First-principles data

monoclinic Ba7SrPd3(11-1) surface (Cm), 2 Ba termination above Pd, 2 Ba and Sr by r²SCAN+rVV10 → E_vac − EF 2.5 eV
monoclinic HgCd2S3 (Cc), S-site vacancy (V_S), under growth conditions most conducive to the defect, on the 4a site at (0.37, 0.42, 0.12) by r²SCAN+rVV10 with HSE06 band edges (remark: further charges may be stable) → formation energy at the VBM for charge state +2 -0.20 eV, formation energy at the VBM for charge state 0 1.46 eV